DFT results

Compound  Space group  Functional  Remark  Highest Γ-point phonon frequency [cm⁻¹]
barium indium niobate  P4/mmm  DFT-r2SCAN  has imaginary modes; without LO-TO splitting  741
CsKCa2Sb2  P4mm  r²SCAN+rVV10  without LO-TO splitting  203